Simulation summary

PBEsol predicts that CsBaAsP6 [P21] has a calculated band gap of 1.65 eV. r²SCANh gives Ca2GeSiN4 [I-4] a calculated band gap of 5.08 eV. HSE06 predicts that CoPt3O6 [Cmmm] has a calculated band gap of 1.29 eV. HSE06 gives Na2SBr6 [R-3] a calculated band gap of 2.64 eV. PBE gives Cs4HgP2 [R-3m] a calculated band gap of 0.73 eV. GW (G0W0@r²SCAN) predicts that Rb2Sr(O2)2 [I-42d] (start: r²SCAN) has a calculated band gap of 5.28 eV. r2SCAN predicts that K2PtCr9S16 [P-1] has a calculated band gap of 0.13 eV. DD-r²SCANH with spin-orbit coupling gives zavaritskite (BiOF) a calculated band gap of 4.90 eV. Experimentally, BiOF (P4/nmm) has a band gap of 3.64 eV. r2SCAN gives LaRh2Zn [Cmcm] a calculated band gap of 0.00 eV. an optimally tuned hybrid with spin-orbit coupling predicts that HfSnO4 [P2/c] has a calculated band gap of 5.96 eV. HSE06 gives Tm2S3 [R-3c] (remark: 4f levels left out) a calculated band gap of 3.42 eV. As measured, Tm2S3 (cubic) has a band gap of 2.43 eV. HSE06 predicts that Rb2Pd3Te4 [Fmmm] has a calculated band gap of 0.95 eV. HSEsol predicts that PbCu2S2 [I4/mmm] has a calculated band gap of 0.78 eV. HSE06 gives MgAl2O4 spinel a calculated band gap of 7.18 eV. r²SCAN0 gives LiPO3 [C222_1] a calculated band gap of 9.16 eV. HSE06 with spin-orbit coupling predicts that hexagonal Ge2Sb2Te5 [P-3m1] has a calculated band gap of 0.32 eV. Measurements on it find an optical gap of 0.5 eV (hexagonal).